Calculated properties

With transition-state theory on HSE06-D3(BJ)//r2SCAN+rVV10 with a CCSD(T) cluster correction, we obtain for the etch step (*Si)GeHCl2 + HCl(g) → *SiH + GeHCl3(g) (HCl breaking the last Ge-Si back bond) on H-Si(111) surface with each top Si atom singly terminated (simulation box with 1.15 nm² in-plane area) (remark: r2SCAN+rVV10 missed its lab check on barriers) a log base 10 of the number of barrier crossings per second per open site from the gas at 25 °C and 1 Torr of -31.8, a log base 10 of the number of barrier crossings per second per open site from the gas at 250 °C and 1 Torr of -17.0, a log base 10 of the number of barrier crossings per second per open site from the gas at 600 °C and 1 Torr of -9.0, a log10 of the rate constant in s⁻¹ for reaction from the adsorbed state at 25 °C of -26.1 and a log10 of the rate constant in s⁻¹ for reaction from the adsorbed state at 250 °C of -10.0. With transition-state theory on HSE06-D3(BJ)//r2SCAN+rVV10, we obtain for the etch step (*O)2Si(OH)2 + HF(g) → (*O)SiF(OH)2 + *OH (HF breaking the Si-O back bond) on amorphous SiO2 with 4.1 OH per nm² (at a site where one Si atom starts bonded to O at 1.60, O at 1.63, O at 1.64, O at 1.64 Å, 1.45 nm² cell) (remark: r2SCAN+rVV10 missed its lab check on barriers; one patch of a glass that a learned potential made; one site of one small amorphous model; the surface is metastable, as it has a lower form) a log10 of the rate in s⁻¹ at which a free site reacts over the barrier with the gas at 1 Torr, 25 °C of -7.3, a log10 of the rate in s⁻¹ at which a free site reacts over the barrier with the gas at 1 Torr, 250 °C of -3.1, a log10 of the rate in s⁻¹ at which a free site reacts over the barrier with the gas at 1 Torr, 600 °C of -0.8, a log10 of the rate constant (s⁻¹) from the adsorbed state at 25 °C of -6.5, a log10 of the rate constant (s⁻¹) from the adsorbed state at 250 °C of 1.5 and a log10 of the rate constant (s⁻¹) from the adsorbed state at 600 °C of 5.8.